r2SCAN, of the electrons alone, at long wavelengths predicts that β-Hf<sub>2</sub>O(PO<sub>4</sub>)<sub>2</sub> has a refractive index of 1.781 and a birefringence of 0.123.
HSE06 hybrid DFT predicts that Cs2CuTiCl6 in I4/mmm has a largest atomic moment of 0.83 μB, a magnetisation of 0.04 T and a lead of parallel spins over the best other order of 0.0 meV per magnetic atom.
HSE06 hybrid DFT predicts that LiSnI<sub>3</sub> in #44 has a calculated band gap of 1.94 eV.
HSE06 hybrid DFT predicts that ZnInPS in #113 has a calculated band gap of 1.84 eV.
r2SCAN meta-GGA gives Li<sub>2</sub>UO<sub>4</sub> in #12 (temperature: 300) a free path beyond which half of the heat is carried at 300 K by the Boltzmann equation in r2SCAN of 31.1 nm.
r2SCAN+rVV10 predicts that KPb<sub>3</sub>SbTe<sub>5</sub> in #12 has a lowest optical vibration of 27 cm⁻¹ and a highest vibration at Γ, with the longitudinal shift of 158 cm⁻¹.
an optimally tuned hybrid (PBE-based) predicts that Mg3Zn2O5 in I4/mmm has a tuned share of exact exchange at short range of 32.3 % and a spread of the Wannier function that it's tuned on of 0.90 Å².
r2SCAN meta-GGA gives Ta<sub>3</sub>CAs in #63 a width of the hyperbolic range of photon energy of 0.00 eV, a chroma C* of 3, a lightness L* of 75, a redness a* of 3, a yellowness b* of 0.00 and a least plasma energy over polarisations of 3.81 eV.
DFT (PBEsol) gives Ti<sub>7</sub>C in #160 a phonon-limited resistivity at 300 K along the best direction of 50.92 μΩ cm, a ratio of the highest to the lowest resistivity by direction of 5.12, a phonon-limited resistivity at 77 K by Ziman's formula of 11.29 μΩ cm, a rise of the phonon-limited resistivity with temperature at 300 K of 0.36 % per K, a Drude lifetime of the electrons at 300 K of 7.6 fs and a plasma energy in PBEsol of 3.03 eV.
r2SCAN meta-GGA predicts that ZnSiSbAs in #9 has a density of 4.96 g/cm³, an energy above competing phases of 42 meV/atom and a cohesive energy of 3.02 eV/atom.
DFT (PBEsol) predicts that Ba<sub>3</sub>Mg<sub>3</sub>CuHg<sub>2</sub> in #189 has a net magnetic moment of 0.00 μB/atom.
HSE06 hybrid DFT predicts that ThH2Br2 in Cmcm has a calculated band gap of 0.61 eV.
r2SCAN meta-GGA predicts that LaCuAl4Ge2 in R-3m has a density of 4.78 g/cm³, an energy above competing phases of -21 meV/atom, a cohesive energy of 4.19 eV/atom and a states at Fermi level of 0.18 per eV per atom.
DFT (PBEsol) predicts that CaMg<sub>4</sub>Hg in #65 has a density of 3.93 g/cm³ and a states at Fermi level of 0.49 per eV per atom.
r2SCAN meta-GGA gives Ba<sub>2</sub>Ag<sub>2</sub>Pb in #71 a density of 7.24 g/cm³, an energy above competing phases of 34 meV/atom, a cohesive energy of 2.98 eV/atom and a states at Fermi level of 0.20 per eV per atom.
r2SCAN meta-GGA gives BAsO<sub>4</sub> in #13 a net magnetic moment of 0.00 μB/atom.
r2SCAN meta-GGA predicts that LuZnSi in #187 has a net magnetic moment of 0.00 μB/atom.
a calculation of masses (PBEsol's bands fitted to HSE06's, with spin-orbit coupling) predicts that Tl<sub>2</sub>BaS<sub>2</sub> in #166 (carriers: holes) has an assured complexity factor of the holes in HSE06 of 0.9 and a least vertical distance from the holes' band to the next, near its edge, in HSE06 of 1.23 eV.
HSE06 hybrid DFT predicts that Ca<sub>2</sub>MnZnSb<sub>2</sub>F<sub>2</sub> in #115 has a calculated least direct gap of 1.82 eV.
As measured, MgSe (zinc blende, F-43m) has a band gap of 4.05 eV (300 K). r2SCAN+rVV10 gives wurtzite MgSe in #186 a calculated band gap of 3.33 eV.
r2SCAN meta-GGA predicts that AgCrGeS<sub>4</sub> in #12 has a volume of 21.3 Å³/atom.
r2SCAN meta-GGA predicts that PbGeBrF<sub>3</sub> in #156 has a formation energy of -1.99 eV/atom.
HSE06 hybrid DFT predicts that cesium magnesium bromide in Pm-3m has a calculated least direct gap of 4.12 eV.
r2SCAN, from the Fermi surface predicts that La3URu3 in R3c, rhombohedral has a mean plasma frequency of 1.62 eV.